| formula | symmetry | system | method | result | measured |
|---|---|---|---|---|---|
| lithium zirconium oxide | Fddd | - | r2SCAN | density 4.19 g/cm³; E$_{compound}$ − E$_{competing}$ phases -17 meV atom⁻¹; E$_{coh}$ 5.85 eV/atom | Li2ZrO3 (C2/c): density 4150 kg/m³ (298 K, theoretical density) |
| PbZr$_{2}$(0001) surface | P6$_{3}$/mmc | - | r2SCAN | electron work function 3.32 eV | - |
| PtNi$_{5}$Mg$_{3}$ | R-3m | - | r2SCAN | bulk modulus B$_{0}$ 143 GPa | - |
| SnZn$_{7}$CuGe$_{7}$N$_{15}$ | P1 | spin-unpolarized | r2SCAN | E$_{f}$ -0.21 eV/atom | - |